Computed values

Co₂Be₂H (space group P4/mmm) by r²SCAN -> K0 201 GPa
Cd3IrO6 (space group P21/c) by r²SCAN -> K0 148 GPa
Co2IrB (space group Pnma) by r²SCAN -> K0 257 GPa
CsCuFe₂Se₃S (space group Imm2) by r²SCAN -> K0 48 GPa
CuScF₆ (space group Cm) by r2SCAN+U -> K0 53 GPa
Cs₈CrO₅(N₃)₃F (space group P1) by r2SCAN+rVV10 -> K0 15 GPa
HfFe3Co4 (space group Im-3m) by r²SCAN -> K0 184 GPa
TaSb₇Se₁₃ (space group R3m) by r2SCAN+rVV10 -> K0 15 GPa
Ca₃Sn (space group Pm3̄m) by PBEsol -> K0 32 GPa
Ti₃GaB₈ (space group P6/mmm) by r²SCAN -> K0 240 GPa
Fe₈BeB₁₅ (space group P1) by r²SCAN -> K0 312 GPa
Rb₂HgP (space group P6₃/mmc) by r2SCAN+rVV10 -> K0 19 GPa